* Nb14WPt in No. 65: r²SCAN CIE 1976 lightness 83, colour parameter a* 1, b* 4, CIE 1976 a,b chroma 4
* SrNi4In in No. 216: r²SCAN formation enthalpy -0.02 eV per atom
* LaMn2Al9 in No. 191: r²SCAN Mn quadrupolar coupling constant C_Q (absolute value) 20.2 MHz, Mn NQR frequency ν_NQR (highest line) 6.05 MHz
* Y2ZnSnGe in No. 59: r²SCAN volume-specific absorption cross-section σ_abs/V of a small sphere in H₂O (400–700 nm) 17 μm²/μm³, volume-specific absorption cross-section σ_abs/V of a small sphere in H₂O (700–1350 nm) 4.8 μm²/μm³
* CdCl2-type NiI2 in R-3m: r²SCAN+U+rVV10 I quadrupolar coupling constant C_Q (absolute value) 131 MHz, I NQR frequency ν_NQR (highest line) 39.3 MHz
* ScHfZr4Ge4 in No. 83: r²SCAN m(Sc) 0.18 Bohr magnetons, m(Zr) 0.07 Bohr magnetons
* CoNi2Zn3 in Cmmm: r²SCAN normalized volume derivative of the magnetic moment, (V/M)(dM/dV) 0.91, bulk modulus under hydrostatic loading 156 GPa
* MgZr4Zn3 in P4/mmm: r²SCAN C11 181 GPa, C12 38.0 GPa, C13 86.5 GPa, C33 129 GPa, C44 73.2 GPa, C66 23.0 GPa